DFT results

We ran r2SCAN on strontium incorporated on the hafnium sublattice next to nitrogen incorporated on the oxygen sublattice in monoclinic HfO2 (P2_1/c, No. 14) (charge +2, at a 3-fold site of O, C1 symmetry, local vibrational mode: the highest of 2, mainly a stretch of O-N) (remark: its lab check passed, but had no case like this) and found that its harmonic wavenumber is 1118 cm-1, its harmonic wavenumber (96-site cell, one k-point) is 1134 cm-1, its harmonic wavenumber (¹⁵N in place of ¹⁴N at the defect's N) is 1095 cm-1 and its harmonic wavenumber (¹⁸O in place of ¹⁶O at an O 1.34 Å from the defect's N) is 1098 cm-1.
We ran rev-vdW-DF2 on the band of the bend of OH bonded to two Al (the 4th highest in wavenumber of 4 such; one mode per cell) at the reacting site after the step O-H* + MoOCl4 → O-MoOCl3* + HCl on OH-terminated α-Al2O3(0001) with 15.3 bridging OH nm⁻² (computational cell 1.4 nm² in area) (remark: such values missed their lab check in r2SCAN+rVV10; the product may have lower forms; less sure, as it couples to atoms that were held) and found that its harmonic wavenumber is 753 cm-1.
When gaseous Hf(SH)⁻ (singlet, rearranged, anion of: (sulfanyl)hafnium) is calculated with ωB97X-D3(BJ), the harmonic wavenumber (mode 1 of 3 in ascending order) is 331 cm-1, the harmonic wavenumber (mode 2 of 3 in ascending order) is 480 cm-1 and the harmonic wavenumber (mode 3 of 3 in ascending order) is 1486 cm-1.
We ran HSE06 at r²SCAN's lattice on fluorine at an interstitial site next to fluorine at an interstitial site in diamond cubic Si (charge 0, C2h symmetry, local vibrational mode: the highest of 2 found about its light atoms) (remark: further local modes may be missing) and found that its harmonic wavenumber (64-site cell, one k-point) is 583 cm-1.
When lithium at an interstitial site next to carbon incorporated on the silicon sublattice in alpha-quartz SiO2 (charge -1, C1 symmetry, local vibrational mode: the 2nd highest of 3, an asymmetric O-C-O stretch, in a phonon gap) is calculated with PBEsol at r²SCAN's lattice (remark: its lab check passed, but had no case like this), the harmonic wavenumber is 1009 cm-1.
We ran r2SCAN on hydrogen at an interstitial site next to oxygen incorporated on the carbon sublattice in 4H-SiC (4H polytype, charge -1, C1 symmetry, local vibrational mode: the 2nd highest of 4, a bend or wag of H across its bonds to Si and Si) and found that its harmonic wavenumber is 1364 cm-1 and its harmonic wavenumber (¹⁸O in place of ¹⁶O at the defect's O) is 1362 cm-1.
We ran ωB97X-D3(BJ) on gaseous WOS2⁻ (doublet, anion of: oxodisulfidotungsten) and found that its harmonic wavenumber (mode 1 of 6 in ascending order) is 33 cm-1, its harmonic wavenumber (mode 2 of 6 in ascending order) is 151 cm-1, its harmonic wavenumber (mode 3 of 6 in ascending order) is 255 cm-1, its harmonic wavenumber (mode 4 of 6 in ascending order) is 516 cm-1, its harmonic wavenumber (mode 5 of 6 in ascending order) is 532 cm-1 and its harmonic wavenumber (mode 6 of 6 in ascending order) is 984 cm-1.
When the band of the rock of GeH2 bonded to two Ge (one mode per cell) at the reacting site before the step H* + H* → H2(g) (with both atoms from the first of two neighbouring top atoms that aren't dimerised (GeH-H and GeH-H); each site atom also has an outer H) on H-covered Ge(001)-2×1 (2.6 nm² cell) is calculated with rev-vdW-DF2, the harmonic wavenumber is 309 cm-1.
When hydrogen at an interstitial site next to a gallium-site vacancy in α-GaN (charge -2, Cs symmetry, local vibrational mode: the 4th highest of 4, mostly of atoms other than the defect's H, in a phonon gap) is calculated with r2SCAN (remark: its lab check passed, but had no case like this), the harmonic wavenumber is 474 cm-1, the harmonic wavenumber (D in place of the defect's H) is 463 cm-1 and the harmonic wavenumber (¹⁵N in place of ¹⁴N at an N 1.03 Å from the defect's H) is 463 cm-1.
When N on O's site in HfZrO4 (Pc) (polar orthorhombic phase, Hf and Zr in alternate (001) planes, charge +3, at a 3-fold site of O, C1 symmetry, local vibrational mode: the 2nd highest of 2, mainly a stretch of O-N) is calculated with r2SCAN (remark: its lab check passed, but had no case like this; the structure may be metastable in r2SCAN; may lie within the host's longitudinal optical band), the harmonic wavenumber is 815 cm-1, the harmonic wavenumber (¹⁵N in place of ¹⁴N at the defect's N) is 799 cm-1 and the harmonic wavenumber (¹⁸O in place of ¹⁶O at an O 1.46 Å from the defect's N) is 803 cm-1.
When hydrogen at an interstitial site next to a nitrogen-site vacancy in beta-Si3N4 (P6_3/m, No. 176) (charge +2, Cs symmetry, local vibrational mode: the only one) is calculated with HSE06 at r²SCAN's lattice, the harmonic wavenumber is 1213 cm-1.
When hydrogen at an interstitial site next to a substitutional boron dopant in cubic diamond (C) (charge 0, C1 but nearly Cs symmetry, local vibrational mode: the 2nd highest of 3) is calculated with HSE06 at r²SCAN's lattice, the harmonic wavenumber is 2219 cm-1.
When hydrogen at an interstitial site next to carbon incorporated on the sulfur sublattice in 2H-MoS2 (P6_3/mmc, No. 194) (2H polytype, at the measured lattice, charge -1, C3v symmetry, local vibrational mode: the 4th highest of 5, 2-fold degenerate) is calculated with r2SCAN, the harmonic wavenumber is 548 cm-1, the harmonic wavenumber (D in place of the defect's H) is 503 cm-1 and the harmonic wavenumber (¹³C in place of ¹²C at the defect's C) is 530 cm-1.
When the band of the antisymmetric C-H stretch of CH3 bonded to C (the higher in wavenumber of 2 such; one mode per cell) at the reacting site after the step EtSH → SEt* + H* (EtSH dissociates at a bond to H) on uncovered (111) face of copper (computational cell 0.9 nm² in area) is calculated with rev-vdW-DF2 (remark: such values missed their lab check in r2SCAN+rVV10; the product may have lower forms), the harmonic wavenumber is 3012 cm-1.
When gaseous CoHCl2⁻ (quartet, anion of: dichlorohydridocobalt) is calculated with ωB97X-D3(BJ), the harmonic wavenumber (mode 1 of 6 in ascending order) is 95 cm-1, the harmonic wavenumber (mode 2 of 6 in ascending order) is 299 cm-1, the harmonic wavenumber (mode 3 of 6 in ascending order) is 320 cm-1, the harmonic wavenumber (mode 4 of 6 in ascending order) is 341 cm-1, the harmonic wavenumber (mode 5 of 6 in ascending order) is 460 cm-1 and the harmonic wavenumber (mode 6 of 6 in ascending order) is 1614 cm-1.
We ran ωB97X-D3(BJ) on gaseous BrO2⁺ (singlet, cation of: bromine dioxide) and found that its harmonic wavenumber (mode 1 of 3 in ascending order) is 350 cm-1, its harmonic wavenumber (mode 2 of 3 in ascending order) is 742 cm-1 and its harmonic wavenumber (mode 3 of 3 in ascending order) is 930 cm-1.